formula; case; functional; remark; Au 4f7/2 core-level binding energy relative to EF (calibrated against one experimental peak) [eV]; Au 4f7/2 relative binding energy (substrate line set to zero) [eV]
clean Au(111); "surface Au atom (bonded to H and 9 Au; 0.1 Å above the adsorbate-free surface's top heavy atom; one of 3 alike) beside the adsorbed product of the step SiH4 → SiH3* + H*, at a coverage of 0.86/nm²"; RPBE ΔSCF on r2SCAN+rVV10 geometries; "its lab check passed, but had no case like this; the real surface's full reconstruction is left out; the product may have lower forms"; 83.76; -0.18